A C atom (bonded to 2 H, C and Ru, and to Ru of the surface) of intact adsorbed (2,4-dimethylpentadienyl)(ethylcyclopentadienyl)ruthenium on bare RuAl(110) (coverage 1.00 per nm²) was studied in r2SCAN ΔSCF on r2SCAN+rVV10 geometries (remark: its lab check passed, but had no case like this; partly dissociated, with a bond stretched by over 18%), where its binding energy of the C 1s photoemission line (zero at the Fermi level, calibrated using one measured line) equals 284.23 eV.

An In atom (bonded to 5 O; 3.75 Å from the defect) at an O vacancy with one H 3.0 Å away (charge +1; as H on metal; the missing O was bonded to 2 In and 2 Ga; the metals nearest to the vacant site are In at 2.2 Å, Ga at 2.4 Å, Ga at 2.4 Å, In at 2.8 Å and Ga at 3.4 Å) in non-crystalline In-Ga oxide of metal composition In:Ga = 1:1 was studied in DFT-r2SCAN (remark: such values missed their lab check, which had only other elements; a learned potential made the glass; the sign means little, as η is near 1), where its ¹¹⁵In C_Q equals -272 MHz and its quadrupolar asymmetry parameter ηQ equals 0.90.